Calculated properties

r2SCAN ΔSCF on r2SCAN+rVV10 geometries predicts that a surface Co atom (bonded to 9 Co, and to Al of the adsorbate; level with the adsorbate-free surface's top heavy atom; one of 3 alike) beside reacted AlMeCl2 (split into CH3Al (on Co) and 2 × Cl (on Co)) on pristine cobalt (0001) substrate (θ = 1.19 nm⁻²) (remark: its lab check passed, but had no case like this; its calibration, in a metal, may not carry over; other products may be lower; about the mean of a spin-split line) has an E_B(Co 2p3/2) (E_F = 0, calibrated to one experimental line) of 778.38 eV. PBEsol ΔSCF on r2SCAN+rVV10 geometries gives a Co atom (bonded to 5 C and Co; one of 2 alike) of intact adsorbed dicobalt hexacarbonyl tert-butylacetylene on bare m-ZrO2(-111) surface (θ = 0.75 nm⁻²) (remark: its lab check passed, but had no case like this; its calibration, in a metal, may not carry over; at best metastable, as a reacted form is lower; less sure for a transition metal in a compound) a Co 2p3/2 core ionization energy (relative to the vacuum level of the surface with no adsorbate, calibrated using one experimental peak) of 785.36 eV. r2SCAN ΔSCF on r2SCAN+rVV10 geometries gives a Co atom (bonded to 5 C and Co; one of 2 alike) of intact adsorbed dicobalt hexacarbonyl tert-butylacetylene on OH-terminated m-HfO2(-111) (terminal OH: 2.3 nm⁻², bridging OH: 2.3 nm⁻²) (θ = 0.76 nm⁻²) (remark: its lab check passed, but had no case like this; its calibration, in a metal, may not carry over; less sure, as electrons probably drifted into a level that the hole pulls down; less sure for a transition metal in a compound) a Co 2p3/2 core ionization energy (relative to the vacuum level of the surface with no adsorbate, calibrated using one experimental peak) of 786.60 eV.